First-principles data

When Ba2Au (Fd-3m) is calculated with r2SCAN meta-GGA, the lattice parameter along the a axis is 13.44 Å, the density ρ is 5.162 g/cm^3, the average nearest-neighbour interatomic distance is 3.268 Å and the minimum interatomic distance is 3.268 Å.
We ran r2SCAN meta-GGA on LaO$_4$Y (No. 8) and found that its lattice parameter along the a axis is 6.660 Å, its cell length b is 3.981 Å, its c lattice constant is 6.462 Å, its density ρ is 5.712 g/cm^3, its average nearest-neighbour interatomic distance is 2.027 Å and its cell angle beta (conventional cell) is 98.01 deg.
We ran GGA-PBEsol on a substitutional Te impurity at the P site (TeP) (site 1 of 3) in Co$_{12}$P$_7$Zr$_2$ (No. 174) (1 out of 14) and found that its lattice parameter along the a axis is 8.911 Å, its c lattice constant is 3.499 Å, its mean dopant–neighbour distance over the 3 closest atoms is 2.324 Å and its ΔV$_{atom}$/V$_{atom}$ is 2.291 %.
We ran r2SCAN meta-GGA on a substitutional Re impurity at the Si site (ReSi) in B2 ruthenium monosilicide (1 out of 16) and found that its lattice parameter along the a axis is 2.929 Å, its mean dopant–neighbour distance over the 8 closest atoms is 2.584 Å and its ΔV$_{atom}$/V$_{atom}$ is 1.534 %.
When a (101)-cut slab of Ga$_2$PdSc$_3$ (~9 Å thick ({310} of the parent cubic lattice)) is calculated with GGA-PBEsol, the lattice parameter along the a axis is 3.318 Å, the cell length b is 10.31 Å, the average nearest-neighbour interatomic distance is 2.742 Å and the separation of the outermost nuclei along the surface normal is 8.280 Å.
We ran r2SCAN meta-GGA on CN$_2$O$_2$Y$_2$ (No. 194) and found that its lattice parameter along the a axis is 3.707 Å and its c lattice constant is 16.37 Å.
We ran r2SCAN meta-GGA on Sr3Al2MoO9 (P-3m1) and found that its lattice parameter along the a axis is 5.422 Å and its c lattice constant is 6.670 Å.
We ran r2SCAN meta-GGA on BaLaPd$_2$Sb$_2$ (No. 164) and found that its lattice parameter along the a axis is 4.607 Å and its c lattice constant is 9.115 Å.
We ran r2SCAN meta-GGA on a substitutional Sc impurity at the Co site (ScCo) in dicobalt boride (Co$_2$B) (No. 140) (1 out of 16) and found that its lattice parameter along the a axis is 5.010 Å, its c lattice constant is 4.266 Å, its mean dopant–neighbour distance over the 15 closest atoms is 2.545 Å and its ΔV$_{atom}$/V$_{atom}$ is 3.729 %.
When Pb substituting for Ga (site 1 of 2) in In3GaAs4 (Cm) (1 in 6) is calculated with r2SCAN meta-GGA, the lattice parameter along the a axis is 7.401 Å, the cell length b is 4.273 Å, the c lattice constant is 27.95 Å, the mean dopant–neighbour distance over the 4 closest atoms is 2.824 Å and the ΔV$_{atom}$/V$_{atom}$ is 1.659 %.
We ran HSE06 hybrid DFT on ordered Ge$_{0.4}$Si$_{0.6}$ (No. 15) and found that its lattice parameter along the a axis is 12.35 Å, its cell length b is 5.520 Å, its c lattice constant is 8.731 Å, its density ρ is 3.621 g/cm^3, its average nearest-neighbour interatomic distance is 2.369 Å and its cell angle beta (conventional cell) is 135.0 deg.
When a substitutional Ga impurity at the Hg site (GaHg) in AgCuGeHgTe$_4$ (No. 82) (1 out of 5) is calculated with r2SCAN meta-GGA, the lattice parameter along the a axis is 6.306 Å, the c lattice constant is 12.20 Å, the mean dopant–neighbour distance over the 4 closest atoms is 2.709 Å and the ΔV$_{atom}$/V$_{atom}$ is -0.407 %.
When a substitutional Na impurity at the Li site (NaLi) in FeLiO$_4$Si (No. 7) (1 out of 4) is calculated with r2SCAN meta-GGA, the lattice parameter along the a axis is 5.020 Å, the cell length b is 5.772 Å, the c lattice constant is 7.777 Å, the mean dopant–neighbour distance over the 4 closest atoms is 2.189 Å and the ΔV$_{atom}$/V$_{atom}$ is 4.871 %.
We ran r2SCAN meta-GGA on a substitutional Ni impurity at the Fe site (NiFe) in strontium iron niobate (Sr$_2$FeNbO$_6$) (No. 225) (1 out of 4) (remark: not the ground state) and found that its lattice parameter along the a axis is 7.923 Å, its mean dopant–neighbour distance over the 6 closest atoms is 1.997 Å and its ΔV$_{atom}$/V$_{atom}$ is -1.160 %.
When a substitutional Y impurity at the Ag site (YAg) in chalcopyrite silver indium telluride (1 out of 8) is calculated with r2SCAN meta-GGA, the lattice parameter along the a axis is 6.570 Å, the c lattice constant is 13.08 Å, the mean dopant–neighbour distance over the 4 closest atoms is 2.947 Å and the ΔV$_{atom}$/V$_{atom}$ is 3.510 %.
We ran r2SCAN meta-GGA on Ru substituting for Al in Al (I4/mmm) (6.25% Ru) and found that its lattice parameter along the a axis is 2.795 Å, its c lattice constant is 3.953 Å, its mean dopant–neighbour distance over the 12 closest atoms is 2.759 Å and its ΔV$_{atom}$/V$_{atom}$ is -2.933 %.